{"compound": "DB_In (back bonds to 2 As + 1 O) near the Al₂O₃/InAs interface on the In-terminated (001) face of InAs", "system": "0.7 Å into the InAs from interface 2, the lower cation-terminated (001) face of InAs against Al2O3, total charge +1, reaction: In-H → bare In + H in a nearby bond", "method": "HISS", "remark": "one path at one site in one model; may include a change elsewhere in the stack; not checked against measurements", "ETS (ref. neutral passivated site + h⁺ at the InAs VBM) [eV]": 0.69}